First-principles data

| crystal | system | theory | remark | result |
|---|---|---|---|---|
| gas-phase reaction RhCl3 + SiH4 → RhHCl2 + SiH3Cl | - | ωB97M(2)//PBE0-D3(BJ) | not checked against measurements; a ground state's spin is unsure; the reactants first form a complex; the products need a change of spin; a lower saddle may have been missed; oxidative addition wasn't searched | apparent enthalpy barrier of the single step at 298 K, relative to infinitely separated reactants -68.3 kJ/mol |
| gas-phase reaction MgH2 + NH3 → MgH(NH2) + H2 | - | PBE0-D3(BJ) | not checked against measurements; the barrier from the reactants' complex may be much higher | apparent enthalpy barrier of the single step at 298 K, relative to infinitely separated reactants 0.6 kJ/mol; Eyring activation entropy of one step at 298 K and 1 bar, with separated reactants as reference -117 J/(mol K) |
| gas-phase reaction Cd(NEtMe)2 → CdH(NEtMe) + MeN=CHMe | - | PBE0-D3(BJ) | not checked against measurements | enthalpy of activation, ΔH‡, at T = 298 K for one step 165.5 kJ/mol; entropy change from reactants to transition state at 298 K and 1 bar, one step -11 J/(mol K) |
| gas-phase reaction SiH3N(CH3)2 → HN(CH3)2 + SiH2 | - | optB88-vdW//PBE0-D3(BJ) | the same calculation in ωB97M-V missed its lab check on main-group barriers; the saddle lies below the separated products | ΔH‡ at 298 K for one step 247.3 kJ/mol |
| gas-phase reaction Si(nPr)Cl3 + H2O → SiCl3(OH) + C3H8 | - | r²SCAN-D4//PBE0-D3(BJ) | not checked against measurements; the barrier from the reactants' complex may be much higher | apparent enthalpy barrier of the single step at 298 K, relative to infinitely separated reactants 172.6 kJ/mol |
| gas-phase reaction AlMe2(OiPr) + NH3 → AlMe(NH2)(OiPr) + CH4 | - | r²SCAN-D4//PBE0-D3(BJ) | not checked against measurements; the barrier from the reactants' complex may be much higher | apparent enthalpy barrier of the single step at 298 K, relative to infinitely separated reactants 5.9 kJ/mol |
| the gas-phase reaction Zn(C2H5)I → ZnHI + C2H4 | - | optB88-vdW//PBE0-D3(BJ) | the same calculation in ωB97M-V missed its lab check on main-group barriers | ΔH‡ at 298 K for one step 199.8 kJ/mol |
| the gas-phase ligand exchange SiH3N(CH3)2 + AlCl3 → SiH2ClN(CH3)2 + AlHCl2 | - | r²SCAN-D4//ωB97X-D3(BJ) | not checked against measurements; the saddle lies below the separated products | ΔH‡ (298 K, singlet path, vs. separated reactants) 11.0 kJ/mol |
| the gas-phase reaction SiMe2Cl2 + NH3 → SiMeCl2(NH2) + CH4 | - | ωB97M(2)//PBE0-D3(BJ) | not checked against measurements; the barrier from the reactants' complex may be much higher | apparent enthalpy barrier of the single step at 298 K, relative to infinitely separated reactants 206.8 kJ/mol |
| gas-phase ligand exchange MoO2(acac)2 + AlH3 → MoH(O)2(acac) + AlH2(acac) | acac: acetylacetonate | ωB97M-V//ωB97X-D3(BJ) | not checked against measurements | ΔH‡ (298 K, singlet path, vs. separated reactants) -68.4 kJ/mol |
| gas-phase reaction Mg(OtBu)2 + NH3 → Mg(NH2)(OtBu) + tBuOH | - | PBE0-D3(BJ) | not checked against measurements; the saddle lies below the separated products; the reactants first form a complex; the barrier from the reactants' complex may be much higher | apparent enthalpy barrier of the single step at 298 K, relative to infinitely separated reactants -47.5 kJ/mol; Eyring activation entropy of one step at 298 K and 1 bar, with separated reactants as reference -149 J/(mol K) |
| the gas-phase oxidative addition Ru(tmm)(CO)2 + CH3CH2I → Ru(C2H5)(tmm)I(CO)2 | tmm: trimethylenemethane | PBE0-D3(BJ)//ωB97X-D3(BJ) | the same calculation in ωB97M-V missed its lab check on activation energies; backside and radical paths weren't searched | ΔH‡ (298 K, singlet path, vs. separated reactants) 50.8 kJ/mol |
| the gas-phase ligand exchange MoO2Cl2 + Si2H6 → MoH(O)2Cl + SiH3SiH2Cl | - | PBE0-D3(BJ)//ωB97X-D3(BJ) | not checked against measurements | ΔH‡ (298 K, singlet path, vs. separated reactants) 99.0 kJ/mol |
| gas-phase reaction SiH3(NSi2H6) + NH3 → SiH3(NH2) + disilazane | NSi2H6: disilylamido | r²SCAN-D4//PBE0-D3(BJ) | not checked against measurements; the barrier from the reactants' complex may be much higher | apparent enthalpy barrier of the single step at 298 K, relative to infinitely separated reactants 105.5 kJ/mol |
| gas-phase reaction RuCpEt(CO)2 + H2O → RuEt(OH)(CO)2 + CpH | - | ωB97M(2)//PBE0-D3(BJ) | not checked against measurements; the saddle lies below the separated products; the barrier from the reactants' complex may be much higher | apparent enthalpy barrier of the single step at 298 K, relative to infinitely separated reactants 152.6 kJ/mol |
| gas-phase reaction MnCp2 + H2O → MnCp(OH) + CpH | - | ωB97M-V//PBE0-D3(BJ) | not checked against measurements; the saddle lies below the separated products; a ground state's spin is unsure; the barrier from the reactants' complex may be much higher | apparent enthalpy barrier of the single step at 298 K, relative to infinitely separated reactants 35.7 kJ/mol; one-step free-energy barrier at T = 298 K and p = 1 bar, measured from the isolated reactants 83 kJ/mol; one-step free-energy barrier at T = 500 K and p = 1 bar, measured from the isolated reactants 115 kJ/mol; one-step free-energy barrier at T = 700 K and p = 1 bar, measured from the isolated reactants 146 kJ/mol |
| gas-phase reaction InCl2(NHEt) → InHCl2 + HN=CHMe | - | r²SCAN-D4//PBE0-D3(BJ) | not checked against measurements | enthalpy of activation, ΔH‡, at T = 298 K for one step 132.1 kJ/mol |
| gas-phase reaction GaH2(SH) → GaH + H2S | - | CCSD(T)//PBE0-D3(BJ) | not checked against measurements | enthalpy of activation, ΔH‡, at T = 298 K for one step 229.7 kJ/mol |
| the gas-phase reaction Cr(acac)3 + H2O → Cr(OH)(acac)2 + Hacac | acac: acetylacetonato | ωB97M-V//PBE0-D3(BJ) | not checked against measurements; the saddle lies below the separated products; the barrier from the reactants' complex may be much higher | apparent enthalpy barrier of the single step at 298 K, relative to infinitely separated reactants 92.1 kJ/mol; one-step free-energy barrier at T = 298 K and p = 1 bar, measured from the isolated reactants 133 kJ/mol; one-step free-energy barrier at T = 500 K and p = 1 bar, measured from the isolated reactants 161 kJ/mol; one-step free-energy barrier at T = 700 K and p = 1 bar, measured from the isolated reactants 189 kJ/mol |
| Ga(C2H5)3 + CH3OH → Ga(C2H5)2(CH3O) + C2H6 (gas-phase protonolysis) | - | r²SCAN-D4//ωB97X-D3(BJ) | the same calculation in ωB97M-V missed its lab check on activation energies | ΔH‡ (298 K, singlet path, vs. separated reactants) 11.0 kJ/mol |
| gas-phase oxidative addition of NH3 to RuCl2(CO)2 to form RuH(NH2)Cl2(CO)2 | - | r²SCAN-D4//ωB97X-D3(BJ) | the same calculation in ωB97M-V missed its lab check on activation energies | ΔH‡ (298 K, singlet path, vs. separated reactants) 67.0 kJ/mol |
| gas-phase reaction ZnHPh → Zn + C6H6 | - | ωB97M-V//PBE0-D3(BJ) | not checked against measurements; spin-contaminated | enthalpy of activation, ΔH‡, at T = 298 K for one step 349.4 kJ/mol; ΔG‡ (298 K, 1 bar), one step 341 kJ/mol; ΔG‡ (500 K, 1 bar), one step 336 kJ/mol; ΔG‡ (700 K, 1 bar), one step 333 kJ/mol |
| gas-phase reaction Hf(nPr)(NMe2)3 → HfH(NMe2)3 + propene | - | CCSD(T)//PBE0-D3(BJ) | not checked against measurements | enthalpy of activation, ΔH‡, at T = 298 K for one step 138.1 kJ/mol |
| the gas-phase reaction In(OMe)3 + H2S → In(OMe)2(SH) + MeOH | - | r²SCAN-D4//PBE0-D3(BJ) | not checked against measurements; the reactants first form a complex; the barrier from the reactants' complex may be much higher | apparent enthalpy barrier of the single step at 298 K, relative to infinitely separated reactants -57.4 kJ/mol |
| gas-phase abstraction from SiHCl3 by SiCl3 to form SiHCl2 and SiCl4 | - | CCSD(T)//ωB97X-D3(BJ) | the same calculation in ωB97M-V missed its lab check on activation energies | Δ‡H at 298 K (doublet PES, referenced to separated reactants) 80.8 kJ/mol |
| the gas-phase reaction CH3CH(CH3)NCCH2 → CH3CHCH2 + CH2CNH | - | rev-vdW-DF2//ωB97M-V | the same calculation in ωB97M-V missed its lab check on main-group barriers | ΔH‡ at 298 K for one step 222.0 kJ/mol |
| the gas-phase oxidative addition Ni(CO)3 + Si2H6 → Ni(SiH3)2(CO)3 | - | ωB97M-V//ωB97X-D3(BJ) | this method missed its lab check on activation energies | ΔH‡ (298 K, singlet path, vs. separated reactants) 12.6 kJ/mol |
| gas-phase reaction V(OiPr)4 → VH(OiPr)3 + Me2CO | - | ωB97M(2)//PBE0-D3(BJ) | not checked against measurements; the saddle lies below the separated products | enthalpy of activation, ΔH‡, at T = 298 K for one step 182.1 kJ/mol |
| gas-phase reaction Ru(Me-amd)2(CO)2 → RuH(Me-amd)(CO)2 + CH3NC(CH3)NCH2 | Me-amd: N,N'-dimethylacetamidinate | ωB97M(2)//PBE0-D3(BJ) | the same calculation in ωB97M-V missed its lab check on main-group barriers; the saddle lies below the separated products; a bond opens before this saddle, over an unknown barrier | ΔH‡ at 298 K for one step 124.9 kJ/mol |
| gas-phase reaction BH3 → BH + H2 | - | ωB97M-V | this method missed its lab check on main-group barriers | ΔH‡ at 298 K for one step 354.2 kJ/mol; Eyring activation entropy at 298 K and 1 bar (single step) 23 J/(mol K) |
| the gas-phase reaction GaH2(vinyl) → GaH3 + C2H2 | - | r²SCAN-D4//PBE0-D3(BJ) | not checked against measurements | enthalpy of activation, ΔH‡, at T = 298 K for one step 189.3 kJ/mol |
| gas-phase abstraction Al(CH3CH(CH3)O)(CH3)2 + CH3 → Al(CH3C(CH3)O)(CH3)2 + CH4 | - | PBE0-D3(BJ)//ωB97X-D3(BJ) | the same calculation in ωB97M-V missed its lab check on activation energies | Δ‡H at 298 K (doublet PES, referenced to separated reactants) 13.2 kJ/mol |